Simulation summary

## trigonal Co3Ti2Si in No. 164
MS1 results
net magnetization: 0.5 μB/atom

## hexagonal Ba4Ir2AuZn in No. 187
DFT (r2SCAN) results
mean atomic volume: 38 Å3/atom

## monoclinic MoTlOCl4 in No. 5, +2% uniaxial strain along [001]
DFT (r2SCAN) results
maximum spin magnetic moment on a single atom: 0.852 Bohr magnetons

## MgZn6Te7 in R3m, +2.25% biaxial strain in the (11-20) plane
DFT (r2SCAN) results
mh* (harmonic average over directions): 0.262 m_0
E(ε) − E(0): 8.173 meV atom⁻¹
average of the two in-plane principal stresses (tension taken as positive): 2.098 GPa

## MoO2 in Pa-3
hybrid DFT (HSE06) results
net magnetization: 0.7 μB/atom

## tetragonal W6PtRh in No. 123, -1% uniaxial strain along [001]
MS0 results
density of states within about 0.2 eV of the Fermi energy: 0.852 states/eV per atom

## trigonal ordered Al0.5Ga0.5N in No. 156
PET-OMAD-S (machine-learned potential) results
isotropic shear modulus μ (Hill approximation): 106.5 GPa
aggregate Young's modulus Y (VRH): 268.7 GPa
C11: 346.5 GPa
C12: 130.0 GPa
C13: 94.49 GPa
C33: 360.7 GPa

## monoclinic HfZr2VN4 in No. 8
DFT (r2SCAN) results
mean atomic volume: 11 Å3/atom

## CaNiSi2 in Cmcm
DFT-PBEsol results
elastic Debye temperature θD: 494.8 K

## rhombohedral TiIn2AlO6 in No. 146
DFT (LDA) results
calculated band-gap energy: 0.0 eV

## CdF2 in Pnma, +1% biaxial strain in the (010) plane
DFT-PBEsol results
calculated band-gap energy: 2.7 eV
observed: unstrained CdF2 (Fm-3m): band gap 8.0 eV (approximate)

## tetragonal Cu2CdGeTe4 in No. 121
hybrid DFT (HSE06) results
calculated band-gap energy: 0.7 eV